We ran DFT-r2SCAN on Cu segregated to the (21-31) twin boundary in hexagonal close-packed Ru (substitutional at Ru site, 3.21 solute atoms/nm²) and found that its minimum Cu-Ru internuclear distance is 2.40 Å, its Bader charge qB of the Cu impurity is 0.03 e and its dilation normal to the GB plane relative to the clean GB is -0.10 Å.
When the Σ3 (111) symmetric tilt grain boundary about the [1-10] axis in CsCl-type RuAl, with Cu substituting for Ru (GB solute coverage = 1.62 atoms nm⁻²) is calculated with DFT-r2SCAN (remark: the solute's site lies off the boundary plane), the minimum Cu-Ru internuclear distance is 2.46 Å, the minimum Cu-Al internuclear distance is 2.46 Å, the Bader charge qB of the Cu impurity is -0.98 e and the dilation normal to the GB plane relative to the clean GB is -0.01 Å.